According to r2SCAN, monoclinic CrPd$_{6}$Au$_{5}$ intermetallic [P2/m, monoclinic] (remark: metallic, and in good metals electrons carry most of the heat) has a ratio of bulk modulus to shear modulus of 4.36, a speed of sound (longitudinal) of 3.86 km/s, a transverse speed of sound of 1.62 km/s, a v$_{m}$ of 1.83 km/s, a Debye temp. of 216 K and a minimum lattice thermal conductivity κ$_{min}$ of 0.62 W/m·K.
At the r2SCAN+U level, Fe2PdO5 [C2/c] shows a ratio of bulk modulus to shear modulus of 2.49, a speed of sound (longitudinal) of 7.22 km/s, a transverse speed of sound of 3.69 km/s, a v$_{m}$ of 4.14 km/s, a Debye temp. of 561 K and a minimum lattice thermal conductivity κ$_{min}$ of 1.7 W/m·K.
At the r2SCAN level, orthorhombic K$_{3}$AuSn$_{4}$ intermetallic [Pmmn, orthorhombic] shows a ratio of bulk modulus to shear modulus of 2.04, a speed of sound (longitudinal) of 2.50 km/s, a transverse speed of sound of 1.36 km/s, a v$_{m}$ of 1.52 km/s, a Debye temp. of 137 K and a minimum lattice thermal conductivity κ$_{min}$ of 0.27 W/m·K.
At the r2SCAN level, orthorhombic nickel iridium silicide (Ni$_{3}$IrSi$_{2}$) [Pmc2$_{1}$, orthorhombic] (remark: metallic, and in good metals electrons carry most of the heat) shows a ratio of bulk modulus to shear modulus of 3.12, a speed of sound (longitudinal) of 5.80 km/s, a transverse speed of sound of 2.75 km/s, a v$_{m}$ of 3.09 km/s, a Debye temp. of 407 K and a minimum lattice thermal conductivity κ$_{min}$ of 1.2 W/m·K.
At the r2SCAN level, monoclinic IrSbAs [P2$_{1}$/c, monoclinic] shows a ratio of bulk modulus to shear modulus of 1.53, a speed of sound (longitudinal) of 5.09 km/s, a transverse speed of sound of 3.01 km/s, a v$_{m}$ of 3.33 km/s, a Debye temp. of 366 K and a minimum lattice thermal conductivity κ$_{min}$ of 0.84 W/m·K.
At the r2SCAN level, CoRhIr2 [C2/m] (remark: metallic, and in good metals electrons carry most of the heat) shows a ratio of bulk modulus to shear modulus of 1.70, a speed of sound (longitudinal) of 5.63 km/s, a transverse speed of sound of 3.23 km/s, a v$_{m}$ of 3.59 km/s, a Debye temp. of 449 K and a minimum lattice thermal conductivity κ$_{min}$ of 1.2 W/m·K.
At the r2SCAN level, trigonal calcium magnesium sulfide (Ca$_{2}$MgS$_{3}$) [P$\bar{3}$m1, trigonal] shows a ratio of bulk modulus to shear modulus of 1.53, a speed of sound (longitudinal) of 6.90 km/s, a transverse speed of sound of 4.08 km/s, a v$_{m}$ of 4.52 km/s, a Debye temp. of 486 K and a minimum lattice thermal conductivity κ$_{min}$ of 1.1 W/m·K.
According to r2SCAN, monoclinic Sc$_{3}$HfZr intermetallic [C2/m, monoclinic] (remark: metallic, and in good metals electrons carry most of the heat) has a ratio of bulk modulus to shear modulus of 1.87, a speed of sound (longitudinal) of 4.56 km/s, a transverse speed of sound of 2.55 km/s, a v$_{m}$ of 2.83 km/s, a Debye temp. of 293 K and a minimum lattice thermal conductivity κ$_{min}$ of 0.65 W/m·K.
According to r2SCAN, rhombohedral YHf$_{3}$Ru$_{4}$ intermetallic [R$\bar{3}$m, rhombohedral] (remark: metallic, and in good metals electrons carry most of the heat) has a ratio of bulk modulus to shear modulus of 2.00, a speed of sound (longitudinal) of 4.98 km/s, a transverse speed of sound of 2.73 km/s, a v$_{m}$ of 3.04 km/s, a Debye temp. of 349 K and a minimum lattice thermal conductivity κ$_{min}$ of 0.86 W/m·K.
According to r2SCAN, Ba2Mg3AlGe4 [P-4m2] (remark: metallic, and in good metals electrons carry most of the heat) has a ratio of bulk modulus to shear modulus of 1.60, a speed of sound (longitudinal) of 4.48 km/s, a transverse speed of sound of 2.62 km/s, a v$_{m}$ of 2.90 km/s, a Debye temp. of 299 K and a minimum lattice thermal conductivity κ$_{min}$ of 0.65 W/m·K.
At the r2SCAN+rVV10 level, tetragonal Sr$_{4}$SiP$_{4}$ [P4$_{2}$/nmc, tetragonal] shows a ratio of bulk modulus to shear modulus of 1.62, a speed of sound (longitudinal) of 5.27 km/s, a transverse speed of sound of 3.06 km/s, a v$_{m}$ of 3.40 km/s, a Debye temp. of 339 K and a minimum lattice thermal conductivity κ$_{min}$ of 0.71 W/m·K.
According to r2SCAN+U, monoclinic CeAgP$_{4}$O$_{12}$ [P2$_{1}$/c, monoclinic] has a ratio of bulk modulus to shear modulus of 1.72, a speed of sound (longitudinal) of 4.83 km/s, a transverse speed of sound of 2.76 km/s, a v$_{m}$ of 3.07 km/s, a Debye temp. of 384 K and a minimum lattice thermal conductivity κ$_{min}$ of 1.0 W/m·K.